First-principles data

Task: estimate the binary-encounter-Bethe (BEB) theory on G0W0 levels//ωB97X-D3(BJ) result for gaseous Sn(SiH3) (name: (silyl)tin) (remark: not checked against measurements).
Answer: electron-impact total ionization cross section (TICS) at 50 eV 10.5 Å², electron-impact total ionization cross section (TICS) at 70 eV 10.0 Å², electron-impact total ionization cross section (TICS) at 100 eV 8.90 Å², electron-impact total ionization cross section (TICS) at 200 eV 6.23 Å², electron-impact total ionization cross section (TICS) at 500 eV 3.32 Å² and electron-impact total ionization cross section (TICS) at 1000 eV 1.93 Å²